| crystal | system | functional | remark | result |
|---|---|---|---|---|
| molybdenum (110) surface with an ordered (2×1) oxygen adlayer in three-fold hollows at half-monolayer coverage | reaction Ru(EtCp)2 → C14H17Ru* + H* (by C-H scission, on the surface's metal atoms; Ru(EtCp)2 = bis(ethylcyclopentadienyl)ruthenium) at a full inhibitor layer of butanethiol (bound by BuSH → C4H9S* + ½ H2; 5.0 per nm²), less one molecule per cell,, A = 1.82 nm² per cell | rev-vdW-DF2//r²SCAN+rVV10 | not checked against measurements; the reference layer relaxed to a lower form | reaction energy (from the separated reactants to the adsorbed products) 1.70 eV |
| amorphous HfO2 with 6.7 OH per nm² | reaction OctPO3H2* → OctPO3H2 at a full inhibitor layer of octylphosphonic acid (bound by OctPO3H2 + OH* → PC8H17O3* + H* + H2O; 5.0 per nm²), 1.19 nm² cell | ωB97M-V//r²SCAN+rVV10 | r2SCAN+rVV10 missed its lab check on layers' densities and losses; one patch of a glass that a learned potential made | reaction energy (to the separated products) 2.71 eV |
| bare Mo(110) versus chlorinated monoclinic HfO2(-111), with 2.3 terminal Cl and 6.9 bridging Cl per nm² | initial uptake of bis(ethylbenzene)molybdenum with no inhibitor, precursor at 10 Pa | transition-state theory on r²SCAN+rVV10 (no better than guessing on published processes) | this method missed its lab check on sticking probabilities; first steps on ideal surfaces, not a film's selectivity; this approach missed its lab check on selectivity; uptake on Mo(110) may be too high; uptake on chlorinated HfO2 may be too low | log10 of the uptake rate on Mo(110) over that on chlorinated HfO2 (150 °C) 15.0; log10 of the uptake rate on Mo(110) over that on chlorinated HfO2 (250 °C) 13.0; log10 of the uptake rate on Mo(110) over that on chlorinated HfO2 (350 °C) 11.6 |
| amorphous Al2O3 surface with an OH density of 7.2 nm⁻² | bis(acetylacetonato)dioxomolybdenum adsorbed on a full inhibitor layer of acetic acid (bound by AcOH + OH* → C2H3O2* + H2O; 5.4 per nm²), less one molecule per cell,, in-plane cell area 1.11 nm², pressure of the gas 10 Pa | transition-state theory on rev-vdW-DF2//r²SCAN+rVV10 | not checked against measurements; one patch of a glass that a learned potential made; the reference layer relaxed to a lower form; the slab has a lower form; with estimated vibrations | log10 of the equilibrium fractional coverage by the intact molecule, ignoring reactions (250 °C) -7.1 |
| clean TiN (100) facet | reaction [C4H9S]* + Ru(cymene)(chd) → [C4H9S]Ru(cymene)* + chd (Ru(cymene)(chd) = (1,3-cyclohexadiene)(p-cymene)ruthenium) at a full inhibitor layer of butanethiol (bound by BuSH → C4H9S* + ½ H2; 5.6 per nm²), in-plane cell area 1.78 nm², pressure of the gas 10 Pa | transition-state theory on optB88-vdW//r²SCAN+rVV10 | not checked against measurements; from a constrained structure, not a true saddle; its electronic state is in doubt; the final products' energy is unknown; the reference layer relaxed to a lower form; with estimated vibrations | log10 of the net rate per site in s⁻¹, ignoring competing reactions (150 °C) -73.7; log10 of the net rate per site in s⁻¹, ignoring competing reactions (250 °C) -60.1; log10 of the net rate per site in s⁻¹, ignoring competing reactions (350 °C) -50.8 |
| a-Si3N4 with 4.3 NH2/nm² and 4.3 NH/nm² | reaction [C5H7O2]* + Mo(C6H6)2 → [C5H7O2]Mo(C6H6)* + C6H6 at a full inhibitor layer of acetylacetone (enol) (bound by Hacac + NH2* → C5H7O2* + NH3; 3.4 per nm²), A = 1.16 nm² per cell | HSE06-D3(BJ)//r²SCAN+rVV10 | not checked against measurements; from a constrained structure, not a true saddle; its edge-sharing tetrahedra may be unusually reactive; one patch of a glass that a learned potential made; the slab has a lower form; the top may be a constrained point on the way into the layer | activation barrier (from the adsorbed state) 1.97 eV |
| pristine W(110) | reaction AlEt3 → C6H14Al* + H* (by C-H scission; AlEt3 = triethylaluminium) at a full inhibitor layer of aniline (bound by aniline → C6H6N* + ½ H2; 2.7 per nm²), A = 1.48 nm² per cell | r²SCAN+rVV10 | not checked against measurements; the inhibitors move aside, over an unknown barrier | reaction energy (from the separated reactants to the adsorbed products) -0.96 eV |
| bare Cu(111) | reaction SiMe2Cl2 → C2H5Cl2Si* + H* (by C-H scission; SiMe2Cl2 = dichlorodimethylsilane), 0.88 nm² cell, gas at 10 Pa | transition-state theory on rev-vdW-DF2//r²SCAN+rVV10 | this method missed its lab check on sticking probabilities; assumes that the H is carried off; with estimated vibrations | log10 of the net rate per site in s⁻¹, ignoring competing reactions (150 °C) -12.4; log10 of the net rate per site in s⁻¹, ignoring competing reactions (250 °C) -9.9; log10 of the net rate per site in s⁻¹, ignoring competing reactions (350 °C) -8.2; log10 of the net rate per site in s⁻¹, ignoring competing reactions (450 °C) -6.9 |